Formula  Symmetry  Case  Theory  Remark  Result
Ru3Sb  Pm-3m  neutral vacant Ru site (Va_Ru), 32-atom supercell  r²SCAN  -  mean outward shift of the defect site's first shell of neighbours -0.005 Å; largest shift of a host atom 0.022 Å
Ge4NbTi  F222  -  MACE-MPA-0 (machine-learned potential)  -  bulk modulus 156 GPa
KMnS2  C2/c  -  HSE  -  calculated band gap 0.7 eV
GaInSe4Tl2(110) surface  P2/m  13.6 Å slab  GGA-PBEsol  -  surface energy 0.1 J/m²
Hf2O8TiZr  Pmm2  -  HSEsol  -  calculated widest gap near the Fermi level 3.521 eV; calculated gap between filled and empty levels 3.521 eV
GePt2Si(100) surface  Pmn2_1  5.5 Å slab  DFT-LDA  -  calculated band gap 0.0 eV
SrZrTe6  Amm2  -  PBE+D3(BJ)  -  density of states within about 0.2 eV of the Fermi level 0.388 states/eV per atom
O4SiSn(010) surface  Cmmm  12.9 Å slab  GGA-PBEsol  -  surface energy 1.2 J/m²
La2Pb3SiZn6  P-6m2  -  PET-OMat-S (machine-learned potential)  -  volume 23 Å³ per atom
Mo2S3SeTe4W2  -  freestanding sheet  r²SCAN  -  mean electron effective mass 0.53 electron masses
InCu3O2  R-3m  (0001) surface, 6.5 Å film  RPBE  doubtful: it includes the strain energy of another functional's geometry  surface energy 0.0 J/m²
PtSi2Ti  -  (010) slab, thickness t ≈ 9 Å (ordered-cell indices), Ge substitution at the outermost Si sites  GGA-PBE  -  work function 4.5 eV
Nb2MnCoSb2  R3m  Ni substituting for Co, 1 in 4  GGA-PBE  -  lattice constant a 4.253 Å; lattice constant c 20.55 Å; mean distance from the doped site to its 8 nearest neighbours 2.627 Å; change in volume per atom 0.428 %
WMoSe3Te  P3m1  P substituting for Te, 1 in 4  SevenNet-0 (machine-learned potential)  doubtful: it includes the strain energy of another functional's geometry  substitution energy -0.3 eV
GeSb2Se4(10-11) surface  R-3m  10.6 Å slab  GGA-PBE  -  calculated band gap 0.0 eV
ZrWN2  P-6m2  neutral Zr interstitial, 32-atom cell, from the pure elements  GGA-PBE  doubtful: it includes the strain energy of another functional's geometry  formation energy 5.5 eV